First-principles data

We ran r2SCAN ΔSCF on an O atom (neighbours Ga at 1.76 Å (which has 4 O), In at 1.99 Å (4 O); 3.55 Å from the defect) at an O vacancy holding one H (charge -1; as H on metal; the missing O was bonded to 2 In and 1 Zn; nearest metals In at 1.9 Å, Zn at 2.2 Å, In at 2.2 Å, Ga at 3.3 Å and Ga at 3.6 Å) in InGaZnO4 in the amorphous state (remark: not checked against measurements; a learned potential made the glass; it may ionize in a larger cell; metals trap two of the electrons, and in HSE06 such forms are almost never as stable as charge +1; includes a lasting rearrangement of the glass; without the cell's charged background, about 0.2 eV higher per unit of positive charge) and found that its O 1s core-level binding energy shift relative to the O average in the defect-free film is -0.93 eV.